With r2SCAN+rVV10, we obtain for a slab model of the monoclinic HfO2 (-101) surface (P21/c, free-standing, 8 cation layers) (adsorbate density 3 HCl/35 Å² on each face) (remark: not checked against measurements) a cation layer 1 effective coordination number (layers numbered from the surface, mean of top and bottom) of 6.4, a cation layer 2 effective coordination number (layers numbered from the surface, mean of top and bottom) of 6.8, a cation layer 3 effective coordination number (layers numbered from the surface, mean of top and bottom) of 6.7 and a cation layer 4 effective coordination number (layers numbered from the surface, mean of top and bottom) of 6.7.
Calculations on a free-standing (110) film of 8 cation layers cut from polar orthorhombic (Pca21) ZrO2 (polar axis c, with 5 H2O taken up on each face per 37 Å² cell) with r2SCAN+rVV10 (remark: not checked against measurements) yield a cation layer 1 effective coordination number (layers numbered from the surface, mean of top and bottom) of 6.8, a cation layer 2 effective coordination number (layers numbered from the surface, mean of top and bottom) of 6.5, a cation layer 3 effective coordination number (layers numbered from the surface, mean of top and bottom) of 6.75 and a cation layer 4 effective coordination number (layers numbered from the surface, mean of top and bottom) of 6.7.
With r2SCAN+rVV10, we obtain for a free-standing (100) film of 6 cation layers cut from β (C2/m) Ga2O3 (indexed on a 12.2 × 3.0 × 5.8 Å cell, 2×1 cell, with 1 NH3 taken up on each face per 35 Å² cell) (remark: not checked against measurements) a cation layer 1 effective coordination number (layers numbered from the surface, mean of top and bottom) of 4.7, a cation layer 2 effective coordination number (layers numbered from the surface, mean of top and bottom) of 4.9 and a cation layer 3 effective coordination number (layers numbered from the surface, mean of top and bottom) of 4.9.
With r2SCAN+rVV10, we obtain for an isolated Al2O3(001) slab of 8 cation layers built from the θ phase (C2/m) (indexing cell: 11.8 × 2.9 × 5.6 Å, adsorbates: none) (remark: not checked against measurements) a cation layer 1 effective coordination number (layers numbered from the surface, mean of top and bottom) of 4.0, a cation layer 2 effective coordination number (layers numbered from the surface, mean of top and bottom) of 4.9, a cation layer 3 effective coordination number (layers numbered from the surface, mean of top and bottom) of 4.9 and a cation layer 4 effective coordination number (layers numbered from the surface, mean of top and bottom) of 4.9.